Calculated properties

r2SCAN run on NiMnFeS4 (space group Imma), (011) surface finished: E_surf = 0.73 J/m2
r2SCAN run on dolomite CaMg(CO3)2 (space group R-3), (10-14) surface finished: E_surf = 0.56 J/m2
r2SCAN+rVV10 run on BiSb3Se6 (001) (space group P21/m) finished: E_surf = 0.24 J/m2
r2SCAN run on Na2Sn2Se5 (010) (space group Pbca) finished: E_surf = 0.26 J/m2
r2SCAN run on LiNb3O8 (lithium triniobate) (space group P21/c), (10-1) surface finished: E_surf = 1.03 J/m2
r2SCAN run on Rb5O2F (001) (space group Cmcm) finished: E_surf = 0.18 J/m2
r2SCAN+rVV10 run on K5Hg2Te5 (111) (space group C2/m) (remark: perhaps lowered by a distortion) finished: E_surf = 0.22 J/m2
r2SCAN run on Nb5In (space group Cmmm), (110) surface finished: E_surf = 2.18 J/m2
r2SCAN+rVV10 run on AgMg2GaS4 (112) (space group I-42m) finished: E_surf = 0.87 J/m2
r2SCAN run on L12 zirconium trialuminide (111) finished: E_surf = 1.09 J/m2
r2SCAN run on ordered Mg0.125Zn0.875O (010) (space group Cm) finished: E_surf = 1.68 J/m2
r2SCAN run on TaNb3In2C2 (0001) (space group P3m1) finished: E_surf = 1.86 J/m2
r2SCAN run on Nb8Ru (101) (space group I4/mmm) finished: E_surf = 2.62 J/m2
r2SCAN run on MnFe3Si4 (2-1-13) (space group R3) finished: E_surf = 2.08 J/m2
r2SCAN run on CoCu3Al6 (20-21) (space group P3m1), spin-restricted finished: E_surf = 1.59 J/m2
r2SCAN+rVV10 run on Co4Ni3 (0001) (space group P63/m) finished: E_surf = 2.60 J/m2